Simulation summary

According to PBEsol+SOC, monoclinic Cr₂AlC (space group #12) has a mean density of states in a window of roughly ±0.4 eV centred on E_F of 0.872 states/eV per atom, a max. atomic spin moment m_s of 0.629 μ_B and a maximum absolute site-resolved orbital moment m_orb of 0.007 μ_B.
According to BEEF-vdW, orthorhombic Ag₄Hg (space group #71) has a volume per atom of 20 Å3/atom.
According to DFT-r2SCAN, tetragonal Mg₂HgZn₂S₅ (space group #119) (external pressure of 1.5 GPa) has a static dielectric constant κ of 10.
According to vdW-DF-C09, orthorhombic InGaPAs (space group #25) (-2.4% strain applied along the [001] axis) has a volume per atom of 24 Å3/atom.
According to PBEsol+DMFT, VRhGe (space group F-43m) has a calculated energy gap of 0.4 eV.
According to DFT-r2SCAN, monoclinic Na₂LaScSeS₃ (space group #6) has a static dielectric constant κ of 17.
At the r2SCAN+D4 level, tetragonal Ga₂Te₅ (space group #87) (+2.4% strain applied along the [001] axis) shows a relative permittivity ε_r (electronic contribution, averaged over directions) of 12.03 and an orientationally averaged refractive index in the long-wavelength limit of 3.468.
According to DFT-PBEsol, ZrTiPd (space group P4/nmm) has a mean density of states in a window of roughly ±0.2 eV centred on E_F of 0.834 states/eV per atom.
According to HSEsol, Ga2BN2P (space group Imm2) has a calculated energy gap of 2.1 eV.
At the DFT-r2SCAN level, Mg2ZnO3 (space group I4/mmm) (+2.4% uniaxial strain along [110]) shows a mean lateral strain ε_lat of -0.636 %.
According to DFT-HSE06, trigonal Ge₅S₂Se₆Te₂ (space group #156) (remark: doubtful: it includes the strain energy of another functional's geometry) has a formation enthalpy of 0.0 eV atom⁻¹.
According to SCAN, tetragonal HfZrMoCo (space group #99) has a mean density of states in a window of roughly ±0.2 eV centred on E_F of 0.864 states/eV per atom, an average Fermi velocity of 3.854 10⁵ m/s, a spin polarisation of the electronic states near the Fermi level of -0.14 % and a max. atomic spin moment m_s of 1.324 μ_B.
At the r2SCAN+D3(BJ)-ATM level, tetragonal Sr₂CuInO₃S (space group #129) shows a harmonic average of the effective mass of holes over crystal directions of 1.154 m₀.
At the DFT-HSE06 level, tetragonal Rb₂CdF₂I₂ (space group #139) (-0.5% (001) biaxial strain) shows a calculated energy gap of 3.7 eV.
At the DFT-HSE06 level, tetragonal PbGeO₄ (space group #109) (constrained to the SnGeO₄ lattice) shows a calculated minimum direct band gap of 2.392 eV.
At the DFT-HSE06 level, monoclinic Pb₆Se₃S₂ (space group #12) shows a calculated energy gap of 0.0 eV.